[HSE] Ti3VWC5 [R3m], P at the C position (P_C) (site 4 of 5), on 1 of 20 sublattice sites: density of states within about 0.4 eV of the Fermi level = 0.187 states/eV per atom
[PET-MAD-S 1.6 (machine-learned potential)] ordered CaAl3.5Ga0.5 [C222]: volume = 21.0 Å³ per atom